Simulation summary

orthorhombic Ba4Ag3Au (Pmm2)
functional: DFT-r2SCAN
permittivity at 633 nm (ε1): -4.1
permittivity at 633 nm (ε2): 8.0

cubic La6Mg23 (Fm-3m)
functional: DFT-r2SCAN
permittivity at 633 nm (ε1): -15
permittivity at 633 nm (ε2): 18

Ca2AgSb2 (C2/m)
functional: r²SCAN+rVV10
permittivity at 633 nm (ε1): 5.3
permittivity at 633 nm (ε2): 13

monoclinic Ba2SnBr (C2/m)
functional: r²SCAN+rVV10
permittivity at 633 nm (ε1): 6.0
permittivity at 633 nm (ε2): 8.6

tetragonal Ba2Ag3ZnBi4 (P-4m2)
functional: r²SCAN+rVV10
permittivity at 633 nm (ε1): 8.1
permittivity at 633 nm (ε2): 17

hexagonal Ba4SrAl5Sn (P-6m2)
functional: DFT-r2SCAN
permittivity at 633 nm (ε1): 1.4
permittivity at 633 nm (ε2): 20

monoclinic La6SbSe5 (C2/m)
functional: r²SCAN+rVV10
permittivity at 633 nm (ε1): 1.5
permittivity at 633 nm (ε2): 2.4

tetragonal Ba2MgAu7 (P-4m2)
functional: DFT-r2SCAN
permittivity at 633 nm (ε1): -6.5
permittivity at 633 nm (ε2): 10

tetragonal CaPt2SnSi (P4/nmm)
functional: DFT-r2SCAN
permittivity at 633 nm (ε1): -9.7
permittivity at 633 nm (ε2): 15

cubic HfRuSb (F-43m)
functional: DFT-r2SCAN
permittivity at 633 nm (ε1): 5.1
permittivity at 633 nm (ε2): 12

tetragonal TaNbMo (I4mm)
functional: DFT-r2SCAN
permittivity at 633 nm (ε1): -1.3
permittivity at 633 nm (ε2): 24

orthorhombic La3MgN (Pmmm)
functional: r²SCAN+rVV10
permittivity at 633 nm (ε1): -7.1
permittivity at 633 nm (ε2): 13

Mo6RuGa (Pm-3)
functional: DFT-r2SCAN
permittivity at 633 nm (ε1): 0.46
permittivity at 633 nm (ε2): 45

high-temperature cubic Ni3Sn
functional: DFT-r2SCAN
permittivity at 633 nm (ε1): -4.0
permittivity at 633 nm (ε2): 13

rhombohedral CoIr2Pd (R-3m)
functional: DFT-r2SCAN
permittivity at 633 nm (ε1): -27
permittivity at 633 nm (ε2): 27

cubic Ba4SrTa3O12 (Im-3m)
functional: DFT-r2SCAN
permittivity at 633 nm (ε1): 2.9
permittivity at 633 nm (ε2): 0.35

monoclinic Ta2Nb3Ru2 (C2/m)
functional: DFT-r2SCAN
permittivity at 633 nm (ε1): -4.6
permittivity at 633 nm (ε2): 33

monoclinic Ti3CO (C2/c)
functional: DFT-r2SCAN
permittivity at 633 nm (ε1): -2.8
permittivity at 633 nm (ε2): 21

CaRuRhC2 (I-4m2)
functional: DFT-r2SCAN
permittivity at 633 nm (ε1): 5.3
permittivity at 633 nm (ε2): 14

cubic SrPd4Ge12 (Im-3)
functional: DFT-r2SCAN
permittivity at 633 nm (ε1): -1.4
permittivity at 633 nm (ε2): 23

Pt2RhSn (P4/mmm)
functional: DFT-r2SCAN
permittivity at 633 nm (ε1): -3.3
permittivity at 633 nm (ε2): 38

orthorhombic Sr2RhIrN2 (Pmmm)
functional: DFT-r2SCAN
permittivity at 633 nm (ε1): -2.1
permittivity at 633 nm (ε2): 4.2

tetragonal YZn4Ga3 (P4/mmm)
functional: DFT-r2SCAN
permittivity at 633 nm (ε1): 7.2
permittivity at 633 nm (ε2): 20

orthorhombic Mg5Pt2Bi2 (Cmce)
functional: DFT-r2SCAN
permittivity at 633 nm (ε1): -7.1
permittivity at 633 nm (ε2): 26